First-principles data

compound	symmetry	system	theory	result
Ni3CoW3NbGe4	Pm, #6	-	hybrid DFT (HSE06)	density of states N(E) averaged over approximately EF ± 0.4 eV 0.346 states/eV per atom; alloy formation enthalpy from the Pm parent compounds NbW3Ni4Ge4 and NbW3Co4Ge4 11.07 meV/atom
ZnCu6Pt	P4/mmm, #123	neutral platinum-on-copper antisite (Pt_Cu) (site 1 of 2), 32-atom cell	hybrid DFT (HSE06)	density of states N(E) averaged over approximately EF ± 0.4 eV 0.216 states/eV per atom
InAu2AgSb2	P-4m2, #115	lithium at the silver position (Li_Ag), 1 in 4	HSEsol	density of states N(E) averaged over approximately EF ± 0.4 eV 0.288 states/eV per atom
Rh4YSi2	P4_2/mnm, #136	antimony at the silicon position (Sb_Si), 1 in 8	r2SCAN+SOC	density of states N(E) averaged over approximately EF ± 0.4 eV 0.595 states/eV per atom
Cu4ScY5	P4/mmm, #123	-	DFT-LDA	density of states N(E) averaged over approximately EF ± 0.4 eV 0.996 states/eV per atom
ordered Hf0.375Zr0.625N	P-1, #2	neutral vacancy on the zirconium sublattice (V_Zr) (site 2 of 3), 32-atom cell	vdW-DF2	density of states N(E) averaged over approximately EF ± 0.4 eV 0.290 states/eV per atom
Sn2GaCuO6	R3, #146	mercury at the gallium position (Hg_Ga), 1 in 4	DFT-LDA	density of states N(E) averaged over approximately EF ± 0.4 eV 0.575 states/eV per atom
FeCo2Ga	Fm-3m	Hf substituting for Ga, 25% Hf	DFT (r2SCAN)	density of states N(E) averaged over approximately EF ± 0.4 eV 0.277 states/eV per atom; spin polarization near EF 8.96 %; M_tot per cell 21 μB; max. atomic spin moment ms 3.072 μB